Computed values

According to HISS, one N atom replacing one O atom in a-InGaZnO4 at a reduced density of 5.24 g/cm³ (oxygen position formerly bound to one zinc (2.00 Å) and two indium atoms (2.04, 2.05 Å)) (remark: a learned potential made the glass; not checked against measurements, and a related check on crystals missed; one site in one model) has a (+/-) level's depth below the conduction band minimum of 0.94 eV and a (+/-) level relative to the valence band maximum of 2.34 eV.